Simulation summary

Task: estimate the HSE06 result for an O vacancy with added F near the interface of SiO2 on the polar faces of GaN (0.7 Å into the amorphous SiO2 from interface 1, the Ga face, (0001), of GaN against SiO2) (remark: one site in one model; this method missed its lab check).
Answer: transition level above valence band of GaN (+1/0) 2.91 eV

Q: What does HSE06 give for N-vacancy defect near the interface between Al2O3 and GaN(0001) (3.5 Å into the GaN from interface 2, the N face, (000-1), of GaN against Al2O3, at a site bonded to 4 Ga) (remark: one site in one model; this method missed its lab check)?
A: The transition level above valence band of GaN (+1/-1) is 3.08 eV, the transition level below conduction band of GaN (+1/-1) is 0.13 eV, the transition level above valence band of amorphous Al2O3 (+1/-1) is 4.55 eV and the transition level below conduction band of amorphous Al2O3 (+1/-1) is 0.89 eV.